Computed values

When Mg1 Rh3 Ta2 (P4/mmm, tetragonal) is calculated with r2SCAN, the spectral extent of optical hyperbolicity is 0.00 eV and the mean imaginary dielectric constant ε₂ due to interband transitions at wavelengths of 800 to 2500 nm is 40.

When Ga2 Pd1 Rh3 (Pmc21, orthorhombic) is calculated with r2SCAN, the spectral extent of optical hyperbolicity is 0.00 eV and the mean imaginary dielectric constant ε₂ due to interband transitions at wavelengths of 800 to 2500 nm is 58.